DFT results

Within r2SCAN, a La3ZnN(120) slab (Pnma, no. 62) is found to have a surface energy of 0.91 J/m².
Within r2SCAN+rVV10, the (130) surface of Ti4N5 (I4/m) is found to have a surface energy of 1.54 J/m².
Within r2SCAN+rVV10, an Al3AsTe3(001) slab (Cm, no. 8) (remark: may be polar) is found to have a surface energy of 0.57 J/m².
Within r2SCAN, the (10-11) facet of Hg (mercury) (R-3m, no. 166) is found to have a surface energy of 0.23 J/m².
Within r2SCAN, the (101) facet of FeTa2O6 (iron(II) tantalate) (P42/mnm, no. 136) is found to have a surface energy of 1.25 J/m².
Within r2SCAN, a spinel cadmium thioaluminate(210) slab is found to have a surface energy of 0.68 J/m².
a Ta3Pd(110) slab (Pm-3n, no. 223) was studied in r2SCAN, where its surface energy equals 2.85 J/m².
a ThReB4(110) slab (Cmmm, no. 65) was studied in r2SCAN+rVV10, where its surface energy equals 2.68 J/m².
Within r2SCAN+rVV10, a KNd2CuS4(130) slab (Cmcm, no. 63) (remark: may be polar) is found to have a surface energy of 0.83 J/m².
a BaPd2PbAs(110) slab (P4/nmm, no. 129) was studied in r2SCAN, where its surface energy equals 0.65 J/m².
Within r2SCAN, a Fe14CoGa(111) slab (Cmmm, no. 65) is found to have a surface energy of 2.43 J/m².
The (11-26) surface of NaOCN (R3m) was studied in r2SCAN, where its surface energy equals 0.38 J/m².